Calculated properties

orthorhombic LiAlTi$_{2}$O$_{6}$ (Pmm2, No. 25) by SevenNet-l3i5 (machine-learned potential) (remark: doubtful: it relaxed to a cell whose proportions differ from the given one's by over 8%) -> formation energy from the elements -2.70 eV atom⁻¹
triclinic C$_{4}$H$_{15}$B$_{11}$Br$_{6}$Ge (P$\bar{1}$, No. 2) by r2SCAN+D3(BJ) -> formation energy from the elements -0.35 eV atom⁻¹
cubic Y$_{2}$AuIr (Fm$\bar{3}$m, No. 225) by r2SCAN meta-GGA -> formation energy from the elements -0.92 eV atom⁻¹
tetragonal Cs$_{2}$WOBr$_{5}$ (I4mm, No. 107) by DFT (PBEsol) (remark: doubtful: a missing or small moment may come from starting with too little spin, or none) -> formation energy from the elements -1.47 eV atom⁻¹
Fe9Al2Si (P-3m1) by r2SCAN meta-GGA -> formation energy from the elements -0.19 eV atom⁻¹
rhombohedral MgHf$_{2}$Pt$_{4}$Zn (R$\bar{3}$m, No. 166) by OFR2 (remark: doubtful: it includes the strain energy of another functional's geometry) -> formation energy from the elements -0.94 eV atom⁻¹
orthorhombic strontium metaborate (Cccm, No. 66) by r2SCAN-L (remark: doubtful: it includes the strain energy of another functional's geometry) -> formation energy from the elements -2.70 eV atom⁻¹
tetragonal CdMn$_{2}$Rh$_{3}$ (P4/mmm, No. 123) by PET-OMat-S (machine-learned potential) -> formation energy from the elements -0.17 eV atom⁻¹
orthorhombic Cs$_{2}$HfO$_{3}$ (Cmce, No. 64) by r2SCAN meta-GGA -> formation energy from the elements -2.62 eV atom⁻¹
monoclinic CaMg$_{2}$Hg$_{3}$O$_{6}$ (C2/m, No. 12) by r2SCAN meta-GGA -> formation energy from the elements -1.75 eV atom⁻¹
trigonal Ir$_{7}$RhNi$_{2}$ (P3m1, No. 156) by PET-OMat-S (machine-learned potential) -> formation energy from the elements 0.06 eV atom⁻¹
Ga3O (P6322) by MACE-MPA-0 (machine-learned potential) -> formation energy from the elements -0.35 eV atom⁻¹
monoclinic Mg$_{3}$Hg$_{3}$Se$_{5}$Te (C2/m, No. 12) by HSE06 hybrid DFT (remark: doubtful: it includes the strain energy of another functional's geometry) -> formation energy from the elements -0.65 eV atom⁻¹
cubic manganese hexafluorotitanate (Fm$\bar{3}$m, No. 225) by DFT-LDA -> formation energy from the elements -3.25 eV atom⁻¹
hexagonal PdPtFe$_{6}$ (P$\bar{6}$m2, No. 187) by LAK (remark: doubtful: it includes the strain energy of another functional's geometry) -> formation energy from the elements -0.04 eV atom⁻¹
hexagonal Zr$_{3}$Rh$_{2}$PdAl$_{3}$ (P$\bar{6}$2m, No. 189) by DFT (PBEsol) -> formation energy from the elements -0.85 eV atom⁻¹